Simulation summary

Crystal & Symmetry & System & Theory & Remark & Result & experiment \\
\hline
CuHgInTe$_{3}$ & Cm, no. 8 & (010) face, t$_{film}$ = 6.7 Å & hybrid DFT (HSE06) & - & calculated direct gap E$_{g}$,dir 1.453 eV & - \\
Mo$_{2}$S$_{2}$SeTe & - & sheet & DFT (r2SCAN) & doubtful & IP 5.3 eV & - \\
Heusler Co$_{2}$FeGe & - & - & PBEsol+DMFT & - & highest long-lived on-site d-electron moment in the paramagnetic (PM) phase 2.537 μ_B; largest instantaneous d-shell magnetic moment 2.733 μ_B & - \\
Ni$_{7}$RhAl$_{8}$ & Fd-3m, no. 227 & two solute atoms far from each other & r2SCAN-L & - & density of states within about 0.4 eV of the Fermi energy 0.450 states/eV per atom & - \\
Cs2SiS3 & C2/m & neutral S-on-Si antisite, 36-atom cell & hybrid DFT (HSE06) & - & avg. 1NN radial relaxation around the defect (+ outward, − inward) 0.167 Å; largest displacement magnitude among host-lattice atoms 0.427 Å & - \\
K$_{5}$AuP$_{2}$ & R-3m, no. 166 & (11-20) face, t$_{film}$ = 5.6 Å & hybrid DFT (HSE06) & - & IP 1.7 eV & - \\
SrZn$_{5}$ & P6/mmm, no. 191 & - & r2SCAN+SOC & - & density of states within about 0.4 eV of the Fermi energy 0.358 states/eV per atom & - \\
LaZnAsN & P6$_{3}$mc, no. 186 & (11-20) face, t$_{film}$ = 8.0 Å & hybrid DFT (HSE06) & - & WF 4.3 eV & - \\
Fe$_{4}$Co$_{5}$ & I4/mmm, no. 139 & (110) face, t$_{film}$ = 11.9 Å & DFT (PBEsol) & - & total magnetic moment per atom 2.1 μB/atom & - \\
Rh2WO6 & P42/mnm & Cr substituting for W, 1 in 4 & HSEsol & - & density of states within about 0.4 eV of the Fermi energy 0.034 states/eV per atom; cell spin magnetic moment 0.000 μ_B; max. atomic spin moment m$_{s}$ 2.045 μ_B & - \\
Cu$_{3}$AsS$_{4}$ & Pmn2$_{1}$, no. 31 & point defect Mn$_{As}$, site fraction 1/4 & r2SCAN+rVV10 & - & cell spin magnetic moment 2.094 μ_B; max. atomic spin moment m$_{s}$ 3.376 μ_B & - \\
NiAs-type SnCu & - & point defect Pd$_{Sn}$, x_Pd = 25% & hybrid DFT (HSE06) & - & density of states within about 0.4 eV of the Fermi energy 0.365 states/eV per atom & - \\
K$_{7}$TaAs$_{4}$ & Pmn2$_{1}$, no. 31 & neutral point defect V$_{As}$ (6-fold site), vs. pure elements, 24 atoms/cell & revTPSS & doubtful: it includes the strain energy of another functional's geometry & formation enthalpy 3.3 eV & - \\
MnIr$_{3}$Al$_{2}$ & P-3m1, no. 164 & - & optB88-vdW & - & total magnetic moment per atom 0.7 μB/atom & - \\
SrAuSi & P-3m1 & - & DFT (LDA) & - & density of states within about 0.4 eV of the Fermi energy 0.632 states/eV per atom & - \\
MgWO4 & C2/c & - & vdW-DF-cx & doubtful & direction-averaged hole mass m$_{h}$ (harmonic mean) 1.447 m₀ & - \\
antifluorite Mg2Ge & Fm-3m & (111) surface, 14.7 Å film & HSE06@PBE & - & calculated energy gap 0.9 eV & bulk Mg2Ge (Fm-3m): band gap = 0.53 eV (300 K, indirect) \\
TiVC$_{2}$ & P6$_{3}$/mmc, no. 194 & (11-20) face, t$_{film}$ = 7.4 Å & DFT (r2SCAN) & - & total magnetic moment per atom 0.2 μB/atom & - \\
TiMo$_{3}$Si$_{2}$C$_{6}$ & P3m1, no. 156 & point defect N$_{C}$ (site 5 of 6), site fraction 1/24 & hybrid DFT (HSE06) & doubtful: the cells may differ in a second way, such as a distortion that only some of them made, so their differences needn't come from the stated change & density of states within about 0.4 eV of the Fermi energy 0.282 states/eV per atom & - \\
HfNb2VN4 & P3m1 & neutral N vacancy (next to 3 Hf, 1 N and 3 V), 32-atom cell, from the pure elements & MS-PBEl & doubtful: it includes the strain energy of another functional's geometry & formation enthalpy 2.4 eV & - \\
Cs$_{4}$ClI$_{3}$ & Cmmm, no. 65 & neutral point defect Cl$_{i}$, vs. pure elements, 32 atoms/cell & r2SCAN+rVV10 & - & formation enthalpy 0.1 eV & - \\
TaPd$_{3}$ & Pmmn, no. 59 & (100) face, t$_{film}$ = 6.8 Å & HISS & doubtful: it includes the strain energy of another functional's geometry & specific surface energy 1.9 J/m² & - \\
RbAuTe & P6$_{3}$/mmc, no. 194 & point defect As$_{Te}$, site fraction 1/8 & B1WC & doubtful & cell spin magnetic moment 0.472 μ_B; max. atomic spin moment m$_{s}$ 0.057 μ_B & - \\
Y$_{4}$Sc$_{3}$InN$_{8}$ & Imm2, no. 44 & point defect Sr$_{Y}$ (site 2 of 4), site fraction 1/8 & DFT (r2SCAN) & - & lattice constant a 4.774 Å; length of lattice vector b 4.775 Å; c-axis length 18.94 Å; average nearest-neighbor distance at the 6-coordinate dopant site 2.481 Å; relative change in mean atomic volume 1.620 % & - \\